Zr6MnBi2 [P-62m]; r²SCAN+rVV10, for the best-conducting or the mean polarisation (remark: above a zero of ε1 at 0.66 eV that is too damped to count); lowest plasmon energy ħω_p (highest-conductivity or averaged polarization) 16.53 eV
CuNbTe₂ [P2₁/m, #11]; r²SCAN, for the best-conducting or the mean polarisation (remark: above a zero of ε1 at 0.63 eV that is too damped to count); lowest plasmon energy ħω_p (highest-conductivity or averaged polarization) 18.36 eV
Y4Ni3Al16 [P4/mmm]; r²SCAN, for the best-conducting or the mean polarisation (remark: above a zero of ε1 at 0.59 eV that is too damped to count); lowest plasmon energy ħω_p (highest-conductivity or averaged polarization) 15.46 eV
ScZr₂In [I4/mmm, #139], wavelength: 555, thickness: 200; PBEsol, for the best-conducting or the mean polarisation (remark: above a zero of ε1 at 1.64 eV that is too damped to count); lowest plasmon energy ħω_p (highest-conductivity or averaged polarization) 14.55 eV